First-principles data

When Ir6LiAl5 (Cmmm) (+1.5% uniaxial strain along [001]) is calculated with PBEsol, the volume per atom is 13.2 Å^3/atom.

We ran PBEsol on Hf1 Rh1 (P4/mmm) (keeping the TaRh lattice) and found that its nearest-neighbor distance averaged over all atoms is 2.774 Å and its mean Hf-site bond distance (CN = 12) is 2.798 Å.

When Lu2 Nb1 O7 Ti1 (Cmcm) is calculated with r2SCAN, the volume per atom is 12.1 Å^3/atom.

When C1 Si13 (Imm2) (at p = 15 GPa) is calculated with r2SCAN, the lattice parameter a is 3.576 Å, the b lattice parameter is 25.44 Å, the c is 5.069 Å, the density ρ is 2.716 g/cm3, the nearest-neighbor distance averaged over all atoms is 2.148 Å and the distance from silicon to the closest atom in its first coordination shell is 1.872 Å.